Simulation summary

Crystal & System & Method & Remark & s-projected atomic spin population (PAW sphere) [electrons] & on-site p spin magnetisation within the PAW radius [electrons] & d-projected spin population within the atomic PAW sphere [electrons] \\
\hline
a-GaZnO (Ga:Zn = 1:5) & Zn atom (neighbours O at 1.88, 1.99 and 2.01 Å; nearest metal Ga at 2.70 Å; 1.94 Å from the defect) at an O vacancy with one H 3.4 Å away (charge 0; as H on metal; the missing O was bonded to 1 Ga and 3 Zn; the metals nearest to the vacant site are Ga at 1.6 Å, Zn at 1.9 Å, Zn at 2.4 Å, Zn at 2.5 Å and Zn at 3.3 Å) & HSE06 on r²SCAN geometries & a learned potential made the glass; the structure isn't a minimum in HSE06; this form is never the stable one in HSE06 & 0.033 & 0.049 & 0.014 \\
melt-quenched amorphous InGaZnO$_{4}$ (quench rate 270 K/ps) & In atom (neighbours O at 2.12, 2.17, 2.38, 2.42 and 2.47 Å; nearest metal Ga at 3.01 Å; 2.26 Å from the defect) with the most spin in its sphere at an O vacancy holding one H (charge 0; as H on metal; the missing O was bonded to 2 In, 1 Ga and 1 Zn; nearest metals In at 2.1 Å, Zn at 2.2 Å, In at 2.3 Å, Ga at 3.2 Å and Ga at 3.4 Å) & r2SCAN meta-GGA & a learned potential made the glass; it may ionize in a larger cell; this form is never the stable one in HSE06 & 0.210 & 0.064 & 0.002 \\
amorphous In-Ga-Zn oxide (In:Ga:Zn = 1:1:2) & Ga atom (neighbours O at 1.82, 1.83 and 1.84 Å; nearest metal Zn at 2.82 Å; 1.81 Å from the defect) with the most spin in its sphere at an O vacancy with one H 3.4 Å away (charge 0; as H on metal; the missing O was bonded to 1 Ga and 3 Zn; the metals nearest to the vacant site are Zn at 1.8 Å, Ga at 1.8 Å, Zn at 2.9 Å, Zn at 3.4 Å and Zn at 3.4 Å) & r2SCAN meta-GGA & a learned potential made the glass; this form is never the stable one in HSE06 & 0.049 & 0.080 & 0.015 \\